{"compound": "HfZr₂S₅Te", "space_group": "P1", "method": "rev-vdW-DF2", "remark": "doubtful", "m_e* [m₀]": 0.55}
{"compound": "Li₂BaSiO₄", "space_group": "I-42m", "system": "+2% biaxial (100) strain at constant perpendicular cell length", "method": "r2SCAN+rVV10", "m_e* [m₀]": 0.51}
{"compound": "α-GeS", "system": "+5.4% [100]/[010] shear strain", "method": "rev-vdW-DF2", "m_e* [m₀]": 0.26}
{"compound": "In₂Si₂O₇", "space_group": "P2₁/m", "system": "fixed Y₂Si₂O₇ cell", "method": "EV93", "m_e* [m₀]": 0.36}